Simulation summary

HfTi3Ta4Si4 in Amm2 by r2SCAN meta-GGA → average volume per atom 16.9 Å³ per atom